First-principles data

Within r²SCAN+rVV10, SiMe3Cl adsorbed on a free monolayer of h-BN (associative (non-dissociative) adsorption at 0.74 nm⁻²) is found to have a nearest nonbonded approach of adsorbate Cl to surface B of 3.54 Å.